Ta$_{3}$C$_{2}$ (tantalum carbide) (space group No. 166), (11$\bar{2}$0) surface, 6.2 Å film; HSE06; mean density of states in a window of roughly ±0.2 eV centred on E$_{F}$ 0.530 states/eV per atom